[PBE] Al1 In1 O3 (C2/m), (100) surface plane, t_film = 12.8 Å: average nearest-neighbor distance = 1.862 Å, vertical distance between the film's topmost and bottommost nuclei = 10.61 Å, minimum distance between any two atoms = 1.764 Å